{"compound": "AuRuF6", "space_group": "P-31c", "method": "r2SCANh", "maximum local spin moment [Bohr magnetons]": 1.800}
{"compound": "PdGeSi", "space_group": "P4/nmm", "method": "SCAN", "remark": "doubtful: it includes the strain energy of another functional's geometry", "formation energy per atom [eV/atom]": -0.1}
{"compound": "Co3Ni7", "space_group": "Amm2", "system": "+1% uniaxial strain along [100]", "method": "DFT-PBEsol", "magnetic moment per atom [μ_B/atom]": 0.9}
{"compound": "AgCo3Ru", "space_group": "R3m", "method": "DFT-r2SCAN", "remark": "doubtful: it includes the strain energy of another functional's geometry", "formation energy per atom [eV/atom]": 0.3}